Computed values

Task: estimate the r2SCAN+rVV10 result for 6L WS2 with layer sequence AbA–BcB–CaC–BcB–CaC–AbA (bottom to top) (sites lettered from the bottom, anions in capitals).
Answer: interlayer distance between the facing atomic planes of layers 1 and 2 from the bottom 3.131 Å, interlayer distance between the facing atomic planes of layers 2 and 3 from the bottom 3.119 Å, interlayer distance between the facing atomic planes of layers 3 and 4 from the bottom 3.118 Å, interlayer distance between the facing atomic planes of layers 4 and 5 from the bottom 3.120 Å and interlayer distance between the facing atomic planes of layers 5 and 6 from the bottom 3.131 Å

Q: What does rev-vdW-DF2 give for a 5-layer stack of InSe in AbbA BccB CaaC AbbA CaaC stacking (sites lettered from the bottom, anions in capitals) (remark: not checked against measurements; sensitive to the choice of valence shells)?
A: The interlayer distance between the facing atomic planes of layers 1 and 2 from the bottom is 3.011 Å, the interlayer distance between the facing atomic planes of layers 2 and 3 from the bottom is 3.007 Å, the interlayer distance between the facing atomic planes of layers 3 and 4 from the bottom is 3.006 Å and the interlayer distance between the facing atomic planes of layers 4 and 5 from the bottom is 3.010 Å.

Task: estimate the LDA result for a MoSe2 stack of 5 layers with layer stacking AbA BcB CaC AbA CaC, sites lettered from the bottom (sites lettered from the bottom, anions in capitals) (remark: not checked against measurements).
Answer: interlayer distance between the facing atomic planes of layers 1 and 2 from the bottom 3.039 Å, interlayer distance between the facing atomic planes of layers 2 and 3 from the bottom 3.046 Å, interlayer distance between the facing atomic planes of layers 3 and 4 from the bottom 3.046 Å and interlayer distance between the facing atomic planes of layers 4 and 5 from the bottom 3.039 Å